YScNi₂Zn in Imm2 | DFT-PBEsol | K0 107 GPa
Pd₄MgAl₃ in Im-3m | DFT-PBEsol | K0 154 GPa
CoPt₃CuNi₃ in C2 | MACE-MPA-0 (machine-learned potential) | K0 209 GPa
Fe₅Ga₃ in Cmmm | PET-OMat-S (machine-learned potential) | K0 114 GPa